pristine Ru(0001), TiI4 adsorbed on a full inhibitor layer of butanethiol (bound by BuSH → C4H9S* + ½ H2; 5.7 per nm²), slab cell with a surface area of 1.57 nm²; transition-state theory on optB88-vdW//r2SCAN+rVV10 (remark: not checked against measurements; with estimated vibrations); Arrhenius activation energy for molecular desorption (400 °C): 0.76 eV; base-10 logarithm of the rate constant for desorption of the intact molecule in s⁻¹ at 250 °C: 10.0; base-10 logarithm of the rate constant for desorption of the intact molecule in s⁻¹ at 400 °C: 11.7; base-10 logarithm of the rate constant for desorption of the intact molecule in s⁻¹ at 550 °C: 12.7
amorphous HfO2 with 6.7 OH per nm², tetrakis(dimethylamido)hafnium adsorbed on a full inhibitor layer of FC6H4NH2 (bound by FC6H4NH2 + OH* → C6H5NF* + H2O; 3.3 per nm²), less one molecule per cell,, 1.19 nm² cell; transition-state theory on ωB97M-V//r2SCAN+rVV10 (remark: not checked against measurements; one patch of a glass that a learned potential made; with estimated vibrations); Arrhenius activation energy for molecular desorption (250 °C): 1.19 eV; base-10 logarithm of the rate constant for desorption of the intact molecule in s⁻¹ at 150 °C: 4.9; base-10 logarithm of the rate constant for desorption of the intact molecule in s⁻¹ at 250 °C: 7.6; base-10 logarithm of the rate constant for desorption of the intact molecule in s⁻¹ at 350 °C: 9.4
α-cristobalite SiO2(101) with 4.9 OCH3 per nm², MoOCl4 adsorbed, 1.63 nm² cell; transition-state theory on HSE06-D3(BJ)//r2SCAN+rVV10 (remark: not checked against measurements); Arrhenius activation energy for molecular desorption (250 °C): 0.64 eV; base-10 logarithm of the rate constant for desorption of the intact molecule in s⁻¹ at 150 °C: 9.7; base-10 logarithm of the rate constant for desorption of the intact molecule in s⁻¹ at 250 °C: 11.2; base-10 logarithm of the rate constant for desorption of the intact molecule in s⁻¹ at 350 °C: 12.2; base-10 logarithm of the rate constant for desorption of the intact molecule in s⁻¹ at 450 °C: 12.8
β-Si$_3$N$_4$(0001) terminated with 6.0 Cl/nm² and 6.0 NH/nm², bis(cyclopentadienyl)ruthenium adsorbed, slab cell with a surface area of 1.50 nm²; transition-state theory on optB88-vdW//r2SCAN+rVV10 (remark: not checked against measurements); Arrhenius activation energy for molecular desorption (250 °C): 0.45 eV; base-10 logarithm of the rate constant for desorption of the intact molecule in s⁻¹ at 150 °C: 10.8; base-10 logarithm of the rate constant for desorption of the intact molecule in s⁻¹ at 250 °C: 11.9; base-10 logarithm of the rate constant for desorption of the intact molecule in s⁻¹ at 350 °C: 12.5; base-10 logarithm of the rate constant for desorption of the intact molecule in s⁻¹ at 450 °C: 13.0
amorphous Al$_2$O$_3$ with a surface F density of 7.2 nm⁻², MoCl5 adsorbed on a full inhibitor layer of aniline (bound by aniline → aniline*; 0.9 per nm²), slab cell with a surface area of 1.11 nm²; transition-state theory on HSE06-D3(BJ)//r2SCAN+rVV10 (remark: not checked against measurements; one patch of a glass that a learned potential made; the slab has a lower form; with estimated vibrations); Arrhenius activation energy for molecular desorption (400 °C): 1.05 eV; base-10 logarithm of the rate constant for desorption of the intact molecule in s⁻¹ at 250 °C: 8.5; base-10 logarithm of the rate constant for desorption of the intact molecule in s⁻¹ at 400 °C: 10.8; base-10 logarithm of the rate constant for desorption of the intact molecule in s⁻¹ at 550 °C: 12.2
model Ru native oxide: disordered RuO$_2$ overlayer on Ru(0001), 3.8 OH per nm², bis(ethylcyclopentadienyl)ruthenium adsorbed on a full inhibitor layer of acetic acid (bound by AcOH + OH* → C2H3O2* + H2O; 3.8 per nm²), slab cell with a surface area of 1.57 nm²; transition-state theory on r2SCAN+rVV10 (remark: not checked against measurements; one patch of a glass that a learned potential made; with estimated vibrations); Arrhenius activation energy for molecular desorption (250 °C): 1.08 eV; log10 A (s⁻¹), molecular desorption, 250 °C: 18.2; base-10 logarithm of the rate constant for desorption of the intact molecule in s⁻¹ at 150 °C: 5.4; base-10 logarithm of the rate constant for desorption of the intact molecule in s⁻¹ at 250 °C: 7.8; base-10 logarithm of the rate constant for desorption of the intact molecule in s⁻¹ at 350 °C: 9.5
distorted cubic TaN(100), bare, ethanol adsorbed, slab cell with a surface area of 1.54 nm²; transition-state theory on optB88-vdW//r2SCAN+rVV10 (remark: not checked against measurements; a structure isn't fully relaxed; its electronic state is in doubt; the ideal slab's distortion is peculiar to this cell); Arrhenius activation energy for molecular desorption (250 °C): 1.08 eV; base-10 logarithm of the rate constant for desorption of the intact molecule in s⁻¹ at 150 °C: 4.0; base-10 logarithm of the rate constant for desorption of the intact molecule in s⁻¹ at 250 °C: 6.5; base-10 logarithm of the rate constant for desorption of the intact molecule in s⁻¹ at 350 °C: 8.2; base-10 logarithm of the rate constant for desorption of the intact molecule in s⁻¹ at 450 °C: 9.4
a-WO$_3$ surface (4.1 OH nm⁻²) representing the native oxide of tungsten, HfCl4 adsorbed on a full inhibitor layer of trimethoxy(propyl)silane (bound by Si(nPr)(OMe)3 + H* → SiC5H13O2* + CH4O; 2.0 per nm²), less one molecule per cell,, slab cell with a surface area of 1.46 nm²; transition-state theory on optB88-vdW//r2SCAN+rVV10 (remark: not checked against measurements; one patch of a glass that a learned potential made; with estimated vibrations); Arrhenius activation energy for molecular desorption (250 °C): 1.60 eV; base-10 logarithm of the rate constant for desorption of the intact molecule in s⁻¹ at 150 °C: -1.3; base-10 logarithm of the rate constant for desorption of the intact molecule in s⁻¹ at 250 °C: 2.4; base-10 logarithm of the rate constant for desorption of the intact molecule in s⁻¹ at 350 °C: 4.9
clean (100)-oriented TiN surface, bis(N,N'-diisopropylacetamidinato)cobalt adsorbed, slab cell with a surface area of 1.78 nm²; transition-state theory on optB88-vdW//r2SCAN+rVV10 (remark: not checked against measurements; the adsorbed molecule has a nearly broken bond); Arrhenius activation energy for molecular desorption (250 °C): 3.19 eV; base-10 logarithm of the rate constant for desorption of the intact molecule in s⁻¹ at 150 °C: -14.5; base-10 logarithm of the rate constant for desorption of the intact molecule in s⁻¹ at 250 °C: -7.2; base-10 logarithm of the rate constant for desorption of the intact molecule in s⁻¹ at 350 °C: -2.3; base-10 logarithm of the rate constant for desorption of the intact molecule in s⁻¹ at 450 °C: 1.3
bare W(110), HfCl4 adsorbed on a full inhibitor layer of FC6H4NH2 (bound by FC6H4NH2 → C6H5NF* + ½ H2; 2.7 per nm²), less one molecule per cell,, 1.48 nm² cell; transition-state theory on optB88-vdW//r2SCAN+rVV10 (remark: not checked against measurements; with estimated vibrations); Arrhenius activation energy for molecular desorption (250 °C): 1.69 eV; base-10 logarithm of the rate constant for desorption of the intact molecule in s⁻¹ at 150 °C: -1.8; base-10 logarithm of the rate constant for desorption of the intact molecule in s⁻¹ at 250 °C: 2.0; base-10 logarithm of the rate constant for desorption of the intact molecule in s⁻¹ at 350 °C: 4.6
pristine Mo(110), MoCl5 adsorbed on a full inhibitor layer of hexanethiol (bound by HexSH → C6H13S* + ½ H2; 5.9 per nm²), slab cell with a surface area of 1.54 nm²; transition-state theory on optB88-vdW//r2SCAN+rVV10 (remark: not checked against measurements; each molecule is taken to wait as the bound ion; the adsorbed precursor is ionized, so this holds only at about one per cell; with estimated vibrations); Arrhenius activation energy for molecular desorption (400 °C): 1.19 eV; base-10 logarithm of the rate constant for desorption of the intact molecule in s⁻¹ at 250 °C: 5.3; base-10 logarithm of the rate constant for desorption of the intact molecule in s⁻¹ at 400 °C: 7.9; base-10 logarithm of the rate constant for desorption of the intact molecule in s⁻¹ at 550 °C: 9.5
unpassivated, adsorbate-free p(2x2) Ge(100) with asymmetric surface dimers, (tert-butyl)phosphine adsorbed, slab cell with a surface area of 1.28 nm²; transition-state theory on rev-vdW-DF2//r2SCAN+rVV10 (remark: this method missed its lab check on desorption); Arrhenius activation energy for molecular desorption (250 °C): 1.14 eV; base-10 logarithm of the rate constant for desorption of the intact molecule in s⁻¹ at 150 °C: 3.5; base-10 logarithm of the rate constant for desorption of the intact molecule in s⁻¹ at 250 °C: 6.2; base-10 logarithm of the rate constant for desorption of the intact molecule in s⁻¹ at 350 °C: 7.9; base-10 logarithm of the rate constant for desorption of the intact molecule in s⁻¹ at 450 °C: 9.1
O-MoO$_2$Br*-bearing amorphous TiO$_2$ surface with 4.1 OH per nm², made by O-H* + MoO$_2$Br$_2$ → O-MoO$_2$Br* + HBr, H2 adsorbed, slab cell with a surface area of 1.46 nm²; transition-state theory on HSE06-D3(BJ)//r2SCAN+rVV10 (remark: not checked against measurements; one patch of a glass that a learned potential made; the precursor's own reaction is doubtful); Arrhenius activation energy for molecular desorption (250 °C): 0.03 eV; base-10 logarithm of the rate constant for desorption of the intact molecule in s⁻¹ at 150 °C: 12.1; base-10 logarithm of the rate constant for desorption of the intact molecule in s⁻¹ at 250 °C: 12.2; base-10 logarithm of the rate constant for desorption of the intact molecule in s⁻¹ at 350 °C: 12.3; base-10 logarithm of the rate constant for desorption of the intact molecule in s⁻¹ at 450 °C: 12.3
wurtzite CoO(0001) with 5.7 bridging OH per nm² (a model of native cobalt oxide), bis(ethylcyclopentadienyl)ruthenium adsorbed on a full inhibitor layer of 3-hexyne (bound by hexyne + H* → C6H11*; 2.8 per nm²), less one molecule per cell,, slab cell with a surface area of 1.40 nm²; transition-state theory on optB88-vdW//r2SCAN+rVV10 (remark: not checked against measurements; this method nearly closes the oxide's gap; with estimated vibrations); Arrhenius activation energy for molecular desorption (250 °C): 1.05 eV; base-10 logarithm of the rate constant for desorption of the intact molecule in s⁻¹ at 150 °C: 5.7; base-10 logarithm of the rate constant for desorption of the intact molecule in s⁻¹ at 250 °C: 8.1; base-10 logarithm of the rate constant for desorption of the intact molecule in s⁻¹ at 350 °C: 9.7
Si-OH/Ge-H-terminated Si$_{0.5}$Ge$_{0.5}$(100), every dimer having OH on its Si and H on its Ge, on alternate sides of the row, tricarbonyl(trimethylenemethane)ruthenium adsorbed, slab cell with a surface area of 1.22 nm²; transition-state theory on HSE06-D3(BJ)//r2SCAN+rVV10 (remark: not checked against measurements; one random arrangement of the alloy); Arrhenius activation energy for molecular desorption (250 °C): 0.56 eV; base-10 logarithm of the rate constant for desorption of the intact molecule in s⁻¹ at 150 °C: 10.8; base-10 logarithm of the rate constant for desorption of the intact molecule in s⁻¹ at 250 °C: 12.1; base-10 logarithm of the rate constant for desorption of the intact molecule in s⁻¹ at 350 °C: 13.0
pristine Cu(110), MoO2Cl2 adsorbed on a full inhibitor layer of aniline (bound by aniline → C6H6N* + ½ H2; 3.7 per nm²), less one molecule per cell,, slab cell with a surface area of 1.08 nm²; transition-state theory on optB88-vdW//r2SCAN+rVV10 (remark: not checked against measurements; with estimated vibrations); Arrhenius activation energy for molecular desorption (400 °C): 2.15 eV; base-10 logarithm of the rate constant for desorption of the intact molecule in s⁻¹ at 250 °C: -3.6; base-10 logarithm of the rate constant for desorption of the intact molecule in s⁻¹ at 400 °C: 1.1; base-10 logarithm of the rate constant for desorption of the intact molecule in s⁻¹ at 550 °C: 4.0
bare CoSi$_2$(111) with the surface stacking sequence Si/Co/Si, MoCl5 adsorbed, slab cell with a surface area of 1.10 nm²; transition-state theory on optB88-vdW//r2SCAN+rVV10 (remark: not checked against measurements; a lower, reacted state exists); Arrhenius activation energy for molecular desorption (250 °C): 2.22 eV; base-10 logarithm of the rate constant for desorption of the intact molecule in s⁻¹ at 150 °C: -8.0; base-10 logarithm of the rate constant for desorption of the intact molecule in s⁻¹ at 250 °C: -3.0; base-10 logarithm of the rate constant for desorption of the intact molecule in s⁻¹ at 350 °C: 0.5; base-10 logarithm of the rate constant for desorption of the intact molecule in s⁻¹ at 450 °C: 2.9
amorphous MoO3 with 4.1 OH per nm² (a model of molybdenum's native oxide), MoCl5 adsorbed on a full inhibitor layer of butylphosphonic acid (bound by BuPO3H2 + OH* → PC4H10O3* + H2O; 3.4 per nm²), less one molecule per cell,, 1.46 nm² cell; transition-state theory on HSE06-D3(BJ)//r2SCAN+rVV10 (remark: not checked against measurements; one patch of a glass that a learned potential made; the reference layer relaxed to a lower form; with estimated vibrations); Arrhenius activation energy for molecular desorption (400 °C): 1.03 eV; base-10 logarithm of the rate constant for desorption of the intact molecule in s⁻¹ at 250 °C: 7.4; base-10 logarithm of the rate constant for desorption of the intact molecule in s⁻¹ at 400 °C: 9.7; base-10 logarithm of the rate constant for desorption of the intact molecule in s⁻¹ at 550 °C: 11.0
clean (110)-oriented NiAl surface, MoF6 adsorbed, slab cell with a surface area of 0.92 nm²; transition-state theory on r2SCAN+rVV10 (remark: not checked against measurements; the adsorbed molecule has a nearly broken bond); Arrhenius activation energy for molecular desorption (250 °C): 3.15 eV; log10 A (s⁻¹), molecular desorption, 250 °C: 17.1; base-10 logarithm of the rate constant for desorption of the intact molecule in s⁻¹ at 150 °C: -20.5; base-10 logarithm of the rate constant for desorption of the intact molecule in s⁻¹ at 250 °C: -13.3; base-10 logarithm of the rate constant for desorption of the intact molecule in s⁻¹ at 350 °C: -8.4; base-10 logarithm of the rate constant for desorption of the intact molecule in s⁻¹ at 450 °C: -4.9
hydroxyl-covered wurtzite ZnO(0001) (bridging OH coverage 5.6 nm⁻²), MoO2Cl2 adsorbed on a full inhibitor layer of (dimethylamino)trimethylsilane (bound by SiMe3(NMe2) + H* → SiC3H9* + C2H7N; 2.8 per nm²), less one molecule per cell,, slab cell with a surface area of 1.44 nm²; transition-state theory on rev-vdW-DF2//r2SCAN+rVV10 (remark: not checked against measurements; the polar slab has an unscreened field; with estimated vibrations); Arrhenius activation energy for molecular desorption (400 °C): 1.92 eV; base-10 logarithm of the rate constant for desorption of the intact molecule in s⁻¹ at 250 °C: 0.1; base-10 logarithm of the rate constant for desorption of the intact molecule in s⁻¹ at 400 °C: 4.2; base-10 logarithm of the rate constant for desorption of the intact molecule in s⁻¹ at 550 °C: 6.8